{"compound": "tetragonal Sc3Ir2Sn", "space_group": "P4/mmm, No. 123", "system": "(101) slab, 9.0 Å film", "method": "HSE06", "remark": "doubtful: it includes the strain energy of another functional's geometry", "surface energy σ [J/m2]": 1.7}
{"compound": "hexagonal YbCuSb", "space_group": "P63/mmc, No. 194", "method": "GGA-PBEsol", "remark": "doubtful: the average over energy may be far from the value at the Fermi level itself, and can even change the other way", "density of states within about 0.4 eV of the Fermi energy [states/eV per atom]": 3.917}
{"compound": "orthorhombic YWN3", "space_group": "Ama2, No. 40", "system": "(010) slab, 7.2 Å film", "method": "GGA-PBEsol", "E_vac − E_CBM [eV]": 3.1}
{"compound": "CoPtSe4", "system": "Ga-for-Co substitution (GaCo) in a sheet, 1 in 6", "method": "BLYP", "remark": "doubtful", "workfunction [eV]": 5.4}
{"compound": "rhombohedral CuAl3", "space_group": "R-3m, No. 166", "system": "(11-20) slab, 7.0 Å film", "method": "EAM (force field)", "surface energy σ [J/m2]": 1.2}
{"compound": "orthorhombic Sc3RhCo2Ge3", "space_group": "Amm2, No. 38", "system": "(010) slab, 22.1 Å film", "method": "HSE06", "remark": "doubtful: it includes the strain energy of another functional's geometry", "surface energy σ [J/m2]": 2.2}
{"compound": "trigonal Hf3NbAl2", "space_group": "P-3m1, No. 164", "system": "(10-10) slab, 8.3 Å film", "method": "r²SCAN", "workfunction [eV]": 3.8}
{"compound": "monoclinic Fe3Pd2Pt2Ni2", "space_group": "Cm, No. 8", "method": "GGA-PBEsol", "volume per atom [A^3/atom]": 13}
{"compound": "orthorhombic Au8CuIn2", "space_group": "Immm, No. 71", "system": "neutral antisite Au on the In sublattice (AuIn), 33-atom cell, from the pure elements", "method": "r2SCAN+SOC", "remark": "doubtful: it includes the strain energy of another functional's geometry", "energy of formation [eV]": 0.6}
{"compound": "tetragonal ScCu4P2", "space_group": "P42/mnm, No. 136", "system": "neutral antisite Cu on the Sc sublattice (CuSc), 28-atom cell", "method": "r2SCAN+D3(BJ)-ATM", "density of states within about 0.4 eV of the Fermi energy [states/eV per atom]": 0.246}
{"compound": "WMo5C3", "space_group": "Cm", "method": "GGA-PBEsol", "density of states within about 0.4 eV of the Fermi energy [states/eV per atom]": 0.517}
{"compound": "ScZrRuCo", "space_group": "F-43m", "method": "GGA-PBEsol", "density of states within about 0.4 eV of the Fermi energy [states/eV per atom]": 0.533}
{"compound": "tetragonal MgY2CrB", "space_group": "P4/mmm, No. 123", "method": "SCAN+rVV10", "density of states within about 0.4 eV of the Fermi energy [states/eV per atom]": 0.728, "near-EF spin polarization [%]": -36.88, "largest on-site spin moment [Bohr magnetons]": 3.316}
{"compound": "SrLaRh2N2", "space_group": "P-4m2", "system": "neutral N interstitial, 24-atom cell", "method": "r2SCAN+D3(BJ)-ATM+SOC", "density of states within about 0.4 eV of the Fermi energy [states/eV per atom]": 0.436}
{"compound": "triclinic TiSnPt2Se8", "space_group": "P-1, No. 2", "system": "Nb-for-Pt substitution (NbPt), 1 in 4", "method": "r2SCAN+SOC", "remark": "doubtful: it includes the strain energy of another functional's geometry", "energy of substitution [eV]": -0.8}
{"compound": "tetragonal MgNbCo2", "space_group": "P4/mmm, No. 123", "system": "(110) slab, 4.3 Å film", "method": "GGA-PBEsol", "workfunction [eV]": 4.1}